Y₂FeCrO₆ in P2₁/c, #14, gap: own, wavelength: 589, thickness: 500 by r²SCAN+U with independent particles and r²SCAN+U's gap, where absorption reaches 1 per μm (remark: by direct transitions alone, 0.19 eV above the indirect gap) => photon energy at α = 1 × 10⁴ cm⁻¹ 2.12 eV